At the r2SCAN shifted to the HSE06 gap level, SrCa6O(PO4)4 (No. 166) shows a long-wavelength index of refraction of 1.68, an optical dielectric constant of 2.81, an index of refraction n for 589 nm light of 1.69, an optical anisotropy Δn in the long-wavelength limit of 0.007, a birefringence at 589 nm of 0.007 and an Abbe value of 67.

According to r2SCAN shifted to the HSE06 gap, RbK2AuO2 (No. 58) has a long-wavelength index of refraction of 1.82, an optical dielectric constant of 3.32, an index of refraction n for 589 nm light of 1.89, an optical anisotropy Δn in the long-wavelength limit of 0.088, a birefringence at 589 nm of 0.111 and an Abbe value of 17.

According to r2SCAN+U shifted to the HSE06 gap, Na3Sc3VO8 (No. 166) has a long-wavelength index of refraction of 1.88, an optical dielectric constant of 3.55, an index of refraction n for 589 nm light of 1.93, an optical anisotropy Δn in the long-wavelength limit of 0.156, a birefringence at 589 nm of 0.170 and an Abbe value of 28.

At the r2SCAN shifted to the HSE06 gap + SOC level, AuPa(PO4)2 (No. 12) shows a long-wavelength index of refraction of 1.71, an optical dielectric constant of 2.93, an index of refraction n for 589 nm light of 1.76, an optical anisotropy Δn in the long-wavelength limit of 0.043, a birefringence at 589 nm of 0.069 and a direct optical absorption onset E_onset at 1 μm⁻¹ of 2.70 eV.